w-aluminium nitride, pair made of Sc on the Al site and Y on the Al site, charge -1, spin 1/2, about C1 symmetry, nucleus: Al with 4 N at 1.83 to 1.91 Å, 3.13 Å from the atom with the most spin by r2SCAN on HSE06 geometries (remark: the isotropic part lacks core polarization) => isotropic component of the aluminum-27 hyperfine interaction 20.6 MHz, ²⁷Al anisotropic hyperfine constant b (A∥ = a + 2b) 0.91 MHz